Calculations on K2AgInCl6 in Fm-3m, #225 with PET-OMAD-S (machine-learned potential) yield a mean atomic volume of 27.0 Å³/atom. With PBE+D3(BJ), we obtain for CsLuC2O6 in C2/c, #15 (20 GPa) a calculated direct gap E_g,dir of 4.642 eV. Calculations on Ge3Si13 in Pm, #6 (under biaxial strain of +1.5% in the (001) plane) with GGA-PBEsol yield a m_h* (harmonic average over directions) of 0.190 m₀. With GGA-PBEsol, we obtain for In2Ga2P3Sb in Amm2, #38 (under biaxial strain of +3% in the (010) plane) a cell length a of 4.208 angstrom, a b-axis lattice constant of 8.119 angstrom, a unit cell dimension c of 12.07 angstrom, a theoretical density of 4.701 g/cc, a mean distance to the closest neighbouring atom of 2.493 angstrom and a minimum first-shell coordination distance d_min of P of 2.412 angstrom. Calculations on zirconium monosilicide (ZrSi) in P63/mmc, #194 with PBE+D2 yield a ΔE relative to Pnma of 832.8 meV/atom. Calculations on wurtzite magnesium telluride in P63mc, #186 (under biaxial strain of -4.5% in the (0001) plane) with GGA-PBEsol yield a wavenumber of the lowest-lying optical phonon at the Brillouin zone centre (negative if imaginary) of 29.29 cm-1, an orientationally averaged electronic relative permittivity ε_r,∞ of 5.687, a long-wavelength index of refraction (isotropic average) of 2.385 and a birefringence n_∥ − n_⊥ relative to the optic axis of 0.036. Calculations on MgCu2GeTe4 in I-4, #82 with PET-OMat-S (machine-learned potential) yield an enthalpy of formation of -0.27 eV/atom. Calculations on ruthenia (RuO2) in P42/mnm, #136 with r²SCAN yield an enthalpy of formation of -1.18 eV/atom. Measurements on it find a formation enthalpy of -305 kJ/mol. Calculations on Sn6SbAs3 in R-3m, #166 with PET-OMat-S (machine-learned potential) yield an elastic modulus C44 of 5.89 GPa. With GW (G0W0@PBE), we obtain for Sn2GeSiO8 in Pm (+0.5% biaxial strain in the (001) plane) a calculated direct gap E_g,dir of 2.735 eV. Calculations on Cs5AgTe3 in P-62m, #189 with GGA-PBEsol yield an enthalpy of formation of -0.81 eV/atom. With r²SCAN, we obtain for Al8P2As3Sb3 in P3m1 (-2.4% uniaxial strain along [0001]) a mean atomic volume of 24.3 Å³/atom.